First-principles data

When interstitial Ru in amorphous GeSe (charge 0, mean over cells' lowest sites) is calculated with r2SCAN (remark: this method missed its lab check; a learned potential made the glass), the minimum interatomic distance to Ru is 2.40 Å.
We ran r2SCAN on interstitial Ru in amorphous As$_{2}$Se$_{3}$ (charge -1, mean over cells' lowest sites) (remark: this method missed its lab check; a learned potential made the glass; the guest binds to a flaw of the glass in some cells) and found that its minimum interatomic distance to Ru is 2.42 Å.